{"formula": "Mg4SnGeO8", "sg": "F-43m", "xc": "DFT-LDA", "average high-frequency dielectric constant": 3.523, "n_avg (long-wavelength limit, mean over directions)": 1.877, "refractive index difference ne − no": 0.000}
{"formula": "Rb₂InBiI₆", "sg": "R3, rhombohedral", "case": "under 4 GPa", "xc": "DFT (PBEsol)", "frequency of the lowest Γ-point optical mode (negative values denote imaginary frequencies) [cm^-1]": 20.52}
{"formula": "CaCu₃B", "sg": "P4mm, tetragonal", "xc": "HSE06 hybrid DFT", "remark": "without LO-TO splitting", "maximum zone-center phonon frequency (no LO-TO splitting) [cm^-1]": 507}
{"formula": "LaIr₂In₂", "sg": "I4/mmm, tetragonal", "xc": "DFT (PBEsol)", "average volume per atom [Å³/atom]": 21.6}
{"formula": "Pd₅Ag₃", "sg": "Cmmm, orthorhombic", "xc": "MVS", "D(E) averaged from about 0.2 eV below to about 0.2 eV above EF [states/eV per atom]": 0.743}
{"formula": "2H-molybdenum(IV) telluride", "sg": "P6₃/mmc, hexagonal", "xc": "PBEsol+DMFT", "largest screened d-shell local moment in the paramagnetic phase [Bohr magnetons]": 0.057, "largest instantaneous d-shell magnetic moment [Bohr magnetons]": 1.786}
{"formula": "L12 Mn3Ge", "sg": "Pm-3m", "case": "-1.2% uniaxial strain along [001]", "xc": "CHGNet 0.3.0 (machine-learned potential)", "frequency of the lowest Γ-point optical mode (negative values denote imaginary frequencies) [cm^-1]": -87.00}
{"formula": "MoRu₂RhAl₂", "sg": "P4mm, tetragonal", "xc": "WC", "theoretical energy band gap [eV]": 0.00}
{"formula": "Pb₄SSe₂Te", "sg": "C2/m, monoclinic", "xc": "HSE06 hybrid DFT", "average volume per atom [Å³/atom]": 29.9}
{"formula": "ZrGeSiN4", "sg": "Imma", "xc": "DFT (PBEsol)", "remark": "without LO-TO splitting", "maximum zone-center phonon frequency (no LO-TO splitting) [cm^-1]": 864}
{"formula": "TiWS₂Te₂", "sg": "P6̄m2, hexagonal", "xc": "r2SCAN+rVV10", "frequency of the lowest Γ-point optical mode (negative values denote imaginary frequencies) [cm^-1]": 30.57}
{"formula": "IrPTe", "sg": "Pca21", "xc": "r2SCAN meta-GGA", "orientationally averaged effective hole mass (harmonic average) [mₑ]": 0.427}
{"formula": "GaAl₂N₃", "sg": "Imm2, orthorhombic", "case": "biaxial ε∥ = -2%, (001) plane", "xc": "r2SCAN meta-GGA", "lattice constant a [angstrom]": 3.059, "b-axis lattice constant [angstrom]": 9.177, "c-axis length [angstrom]": 4.499, "mass per unit volume [g/cm³]": 4.357, "⟨dNN⟩ [angstrom]": 1.884, "shortest N–neighbor distance in the first coordination shell [angstrom]": 1.872}
{"formula": "Mg₂NaAlTe₄", "sg": "I4̄2m, tetragonal", "xc": "r2SCAN meta-GGA", "frequency of the lowest Γ-point optical mode (negative values denote imaginary frequencies) [cm^-1]": 46.68, "average high-frequency dielectric constant": 5.014, "n_avg (long-wavelength limit, mean over directions)": 2.239, "refractive index difference ne − no": 0.023}
{"formula": "Hf2SnS2Se4", "sg": "P3m1", "xc": "PBEsol+SOC", "remark": "doubtful: the gap is so narrow that the bands may be crossed or inverted", "theoretical minimum direct band gap [eV]": 1.078}
{"formula": "RhCu5", "sg": "Cmmm", "xc": "DFT (PBEsol)", "frequency of the lowest Γ-point optical mode (negative values denote imaginary frequencies) [cm^-1]": 146.4}
{"formula": "VWAuPt", "sg": "Pmmm, orthorhombic", "xc": "HSE06 hybrid DFT", "frequency of the lowest Γ-point optical mode (negative values denote imaginary frequencies) [cm^-1]": 65.24}
{"formula": "Mg₃Zn₄O₇", "sg": "R3m, rhombohedral", "xc": "r2SCAN+D3(BJ)-ATM", "theoretical energy band gap [eV]": 1.76}
{"formula": "In3PAsSb", "sg": "Cm", "xc": "r2SCAN meta-GGA", "frequency of the lowest Γ-point optical mode (negative values denote imaginary frequencies) [cm^-1]": 47.40, "mean κ_lat (T = 300 K) [W/m·K]": 14.64, "isotropic average of the lattice thermal conductivity tensor at room temperature in the absence of isotopic disorder [W/m·K]": 14.69}
{"formula": "AgScSnO₄", "sg": "I4̄, tetragonal", "xc": "vdW-DF3-opt1", "average volume per atom [Å³/atom]": 17.5}
{"formula": "2H-copper(I) aluminate", "xc": "HSE06 hybrid DFT", "theoretical minimum direct band gap [eV]": 3.951}
{"formula": "TiPtSSe3", "sg": "Pm", "xc": "HSE06+D3(BJ)", "average volume per atom [Å³/atom]": 19.4}
{"formula": "MgGaAlSe₂STe", "sg": "P1, triclinic", "xc": "HSE06 hybrid DFT", "average volume per atom [Å³/atom]": 26.5}
{"formula": "AgHS", "sg": "Aem2, orthorhombic", "xc": "r2SCAN meta-GGA", "theoretical minimum direct band gap [eV]": 2.611}